DFT results

linear response in PBEsol run on gamma-MoC (space group P-6m2) finished: electron-phonon coupling λ = 0.17 [experiment: MoC (phase not stated): electron–phonon coupling constant 0.67]